DFT results

We ran r2SCAN on r2SCAN+rVV10 geometries on the reaction Si-O + H2O → Si-OH + H-O of one molecule with one Si-O bond in amorphous-phase Si4O5N2 (single site chosen for a low-energy transition state: bond length 1.64 Å, Si under attack with 3 O and 1 N neighbors, departing O with 2 Si neighbors and a bond angle of 94°) (remark: not checked against measurements; a learned potential made the glass) and found that its energy of the pre-reaction complex relative to the gas-phase molecule and the bare glass is -0.39 eV.
When the reaction Si-CH3 + HCl → Si-Cl + CH4 of one molecule with one Si-CH3 bond in hydrogenated amorphous silicon carbon nitride (SiCN:H) with 39 at.% H (model composition Si36N22C28H54) (at one 1.87 Å bond picked for a low transition state and for a low product, with the attacked Si bonded to 2 N and 2 C, and the leaving C to 3 H and 1 Si at angles of 110°, 111° and 113° to the bond) is calculated with PBE0-D3(BJ) on r2SCAN+rVV10 geometries (remark: not checked against measurements; the glass is a bond-switching model), the energy of the pre-reaction complex relative to the gas-phase molecule and the bare glass is 0.04 eV.
We ran rev-vdW-DF2 on r2SCAN+rVV10 geometries on the reaction Si-C + HF → Si-F + H-C of one molecule with one Si-C bond in hydrogenated amorphous silicon carbon nitride (SiCN:H) with 21 at.% H (model composition Si46N32C26H28) (at a representative 1.88 Å Si–C bond, with the attacked Si coordinated by 4 C, and the leaving C by 1 H and 3 Si at 92°, 113° and 137° to that bond) (remark: not checked against measurements; the glass is a bond-switching model; this glass's gap and easiest reactions may be those of defects) and found that its energy of the pre-reaction complex relative to the gas-phase molecule and the bare glass is -0.01 eV.
We ran r2SCAN on r2SCAN+rVV10 geometries on the reaction P=O + NH3 → P(NH2)-OH of one molecule with one P=O bond in phosphosilicate glass (P/Si molar ratio 0.125, simulated as Si32P4O74) (at one 1.45 Å bond picked as typical, with the attacked P bonded to 4 O, and the double bond's O to 1 P) (remark: not checked against measurements; the glass is a bond-switching model) and found that its energy of the pre-reaction complex relative to the gas-phase molecule and the bare glass is -0.22 eV.